Sc<sub>4</sub>InN<sub>5</sub> (Immm), (100) plane strained biaxially by +1.5% by PBEsol -> directional harmonic mean hole mass ⟨1/m<sub>h</sub>*⟩⁻¹ 0.493 m_e, strain energy E<sub>s</sub> 6.913 meV/atom, mean in-plane stress σ<sub>∥</sub> (positive = tensile) 6.535 GPa
GeSiO<sub>4</sub> (I-4), (001) plane strained biaxially by +0.75% by PBE -> strain energy E<sub>s</sub> 0.058 meV/atom, mean in-plane stress σ<sub>∥</sub> (positive = tensile) 0.311 GPa
SiSn (Fm-3m), biaxially strained by +1.5% in the (001) plane, cell otherwise fixed by GFN1-xTB (tight binding) -> strain energy E<sub>s</sub> 7.893 meV/atom, mean in-plane stress σ<sub>∥</sub> (positive = tensile) 4.047 GPa
Al4P2AsSb (Cm), +1.5% uniaxial strain along [010] by PBE+D3 -> average electron effective mass 0.35 m_e
CaZnCl<sub>4</sub> (P2/m) by PBE+D3(BJ) -> theoretical E<sub>gap</sub> 3.76 eV
ZnSiN<sub>2</sub> (P3m1), applied [11-20]–[1-100] shear of +2.25% by revPBE -> theoretical smallest valence-to-conduction band gap at the same k-point 0.599 eV
InAuSb<sub>2</sub> (P3m1) by PBEsol -> electronic density of states near the Fermi level (within about 0.2 eV) 0.530 states/eV per atom, Fermi-surface average of v<sub>F</sub> 6.540 10⁵ m/s
Ta<sub>2</sub>VC<sub>3</sub> (P-3m1) by PBE -> lattice parameter a 3.114 angstrom, unit-cell edge length c 7.528 angstrom, crystallographic density D<sub>x</sub> 11.79 g/cc, average distance from each atom to its closest neighbor 2.178 angstrom, shortest Ta nearest-neighbour distance 2.200 angstrom, first-shell Ta bond distance (max.) 2.237 angstrom
Mg<sub>10</sub>TlIn (C2), (001) plane strained biaxially by -3.6% by RPBE -> electronic density of states near the Fermi level (within about 0.4 eV) 0.384 states/eV per atom
TaNb (P4/nmm), biaxially strained by -3% in the (001) plane, cell otherwise fixed by PBE -> electronic density of states near the Fermi level (within about 0.2 eV) 1.365 states/eV per atom, strain energy E<sub>s</sub> 44.78 meV/atom, mean in-plane stress σ<sub>∥</sub> (positive = tensile) -13.68 GPa
BaSrOSe (P4/mmm) by HSE06 -> theoretical E<sub>gap</sub> 2.90 eV
Ti<sub>2</sub>TaRu<sub>3</sub> (Cmmm), applied [001]–[100] shear of +2.25% by PET-OMAD-S (machine-learned potential) -> strain energy E<sub>s</sub> 2.164 meV/atom, shear component of the stress tensor 2.081 GPa
Fe2Ni2N (P4/mmm) by PBE -> magnetic moment per atom 1.26 Bohr magnetons per atom
MoReS4 (P-6m2) by rev-vdW-DF2 -> magnetic moment per atom 0.08 Bohr magnetons per atom
Hf<sub>2</sub>GeO<sub>6</sub> (P-3m1) by r²SCAN -> heat of formation -2.90 eV/atom
HfZrN<sub>2</sub>Br<sub>2</sub>, two-dimensional (2D) nanosheet, uniaxial ΔL/L<sub>0</sub> = +3% along the in-plane direction orthogonal to a shortest lattice vector by PBEsol -> theoretical E<sub>gap</sub> 1.75 eV